Calculated properties

crystal; method; remark; result; observed
CuAu (101)/wolframite-structured InTaO4 (−111) interface; r²SCAN+rVV10 with HSE06 band edges; -; n-type Schottky barrier height 2.18 eV; -
Rh(111) on Al2O3(01−12) (corundum structure); r²SCAN+rVV10 with HSE06 band edges; -; n-type Schottky barrier height 4.36 eV; -
Cmcm HfSi2(021) on Cmc21 BaMgF4(010); r²SCAN+rVV10 with HSE06 band edges; this method failed a lab check: a barrier's change between two metals on one substrate; "n-type Schottky barrier height 3.57 eV; p-type Schottky barrier height 5.89 eV"; -
NiS (10-11)/Si2N2O (010) interface; r²SCAN+rVV10 with HSE06 band edges; this method failed a lab check: a barrier's change between two metals on one substrate; "n-type Schottky barrier height 4.77 eV; p-type Schottky barrier height 1.89 eV"; -
Al (110)/Ag4SiO4 (110) interface, coincidence cell 3; r²SCAN+rVV10 with HSE06 band edges; this method failed a lab check: a barrier's change between two metals on one substrate; "n-type Schottky barrier height 0.242 eV; p-type Schottky barrier height 1.56 eV"; -
TaO2 (110)/cubic PbTiO3 (100) interface; r²SCAN+rVV10 with HSE06 band edges; this method failed a lab check: a barrier's change between two metals on one substrate; "n-type Schottky barrier height 0.0699 eV; p-type Schottky barrier height 2.64 eV"; -
Pt (100)/Cu2ZnGeSe4 (001) interface; r²SCAN+rVV10 with HSE06 band edges; this method failed a lab check: a barrier's change between two metals on one substrate; "n-type Schottky barrier height 0.0855 eV; p-type Schottky barrier height 0.710 eV"; -
Pnma Ru4Si3(001) on R-3m GaGeTe(0001); r²SCAN+rVV10 with HSE06 band edges; this method failed a lab check: a barrier's change between two metals on one substrate; "n-type Schottky barrier height 0.355 eV; p-type Schottky barrier height 0.449 eV"; -
Cu(111) on GeO2(0001) (quartz structure); r²SCAN+rVV10 with HSE06 band edges; -; n-type Schottky barrier height 0.470 eV; -
VB (111)/Ba4As2O (001) interface; r²SCAN+rVV10 with HSE06 band edges; this method failed a lab check: a barrier's change between two metals on one substrate; "n-type Schottky barrier height -0.0703 eV; p-type Schottky barrier height 1.20 eV"; -
Fe3Si (111)/NaYS2 (0001) interface, coincidence cell 2; r²SCAN+rVV10 with HSE06 band edges; this method failed a lab check: a barrier's change between two metals on one substrate; "n-type Schottky barrier height 0.305 eV; p-type Schottky barrier height 2.88 eV"; -
WC (10-10)/BaNiF6 (11-20) interface; r²SCAN+rVV10 with HSE06 band edges; this method failed a lab check: a barrier's change between two metals on one substrate; "n-type Schottky barrier height 0.522 eV; p-type Schottky barrier height 3.46 eV"; -
Ti5Se4 (110)/InGaN2 (110) [wurtzite (10-10)] interface; r²SCAN+rVV10 with HSE06 band edges; this method failed a lab check: a barrier's change between two metals on one substrate; "n-type Schottky barrier height -0.161 eV; p-type Schottky barrier height 1.76 eV"; -
Ru (0001)/Ga2O3 (100) (β-gallia type) interface; r²SCAN+rVV10 with HSE06 band edges; -; n-type Schottky barrier height 0.613 eV; -
Ti2O (0001)/SrMg2As2 (10-11) interface, coincidence cell 3; r²SCAN+rVV10 with HSE06 band edges; this method failed a lab check: a barrier's change between two metals on one substrate; "n-type Schottky barrier height 0.0966 eV; p-type Schottky barrier height 1.76 eV"; -
Ni (100)/ZnSe (100) interface; r²SCAN+rVV10 with HSE06 band edges; this method failed a lab check: a barrier's change between two metals on one substrate; "n-type Schottky barrier height 1.55 eV; p-type Schottky barrier height 0.794 eV"; Ni on ZnSe: Schottky barrier for electrons 1.49 eV (Ni/Au contact, vapour-phase-grown ZnSe), Schottky barrier for holes 0.96 eV (film, barrier for hole injection from Ni)
Im-3m Nb(110) on R3m GeTe(11-20); r²SCAN+rVV10 with HSE06 band edges; this method failed a lab check: a barrier's change between two metals on one substrate; n-type Schottky barrier height 0.459 eV; -
monolayer α-In2Se3 (octahedral In down) on VSe2; r²SCAN+rVV10 with HSE06 band edges; this method failed a lab check: a barrier's change between two contacts, against spectra; "n-type Schottky barrier height 0.00936 eV; p-type Schottky barrier height 1.53 eV"; -
Pt (110)/MgTa2O6 (101) interface; r²SCAN+rVV10 with HSE06 band edges; this method failed a lab check: a barrier's change between two metals on one substrate; "n-type Schottky barrier height 1.93 eV; p-type Schottky barrier height 2.52 eV"; -
Sb2Te (0001)/AlSb (110) interface; r²SCAN+rVV10 with HSE06 band edges; this method failed a lab check: a barrier's change between two metals on one substrate; "n-type Schottky barrier height 1.09 eV; p-type Schottky barrier height 0.463 eV"; -
I4/mmm MoSi2(101) on R-3m CaCN2(01-12); r²SCAN+rVV10 with HSE06 band edges; this method failed a lab check: a barrier's change between two metals on one substrate; "n-type Schottky barrier height 2.13 eV; p-type Schottky barrier height 2.73 eV"; -
Fm-3m Co2FeAl(100) on P4mm PbTiO3(100); r²SCAN+rVV10 with HSE06 band edges; this method failed a lab check: a barrier's change between two metals on one substrate; "n-type Schottky barrier height 1.06 eV; p-type Schottky barrier height 1.80 eV"; -
NdSe (100)/PbZrO3 (001) interface; r²SCAN+rVV10 with HSE06 band edges; "this method failed a lab check: a barrier's change between two metals on one substrate; 4f levels left out"; "n-type Schottky barrier height -0.0891 eV; p-type Schottky barrier height 3.62 eV"; -
hexagonal C (0001)/rhombohedral MoS2 (0001) interface; r²SCAN+rVV10 with HSE06 band edges; this method failed a lab check: a barrier's change between two metals on one substrate; "n-type Schottky barrier height 0.319 eV; p-type Schottky barrier height 1.09 eV"; -